Calculations on Al- and F-doped o-Hf0.5Zr0.5O2 (Pca2₁), Al on 6.25% of cation sites and F on 3.12% of anion sites (relaxed lattice parameters and positions (zero stress), one Hf15Zr15Al2O62F2 SQS, no configurational averaging) with r²SCAN+rVV10 (remark: not checked against measurements) yield a K_VRH of 203 GPa and a Hill average of the shear modulus, μ_H of 105 GPa.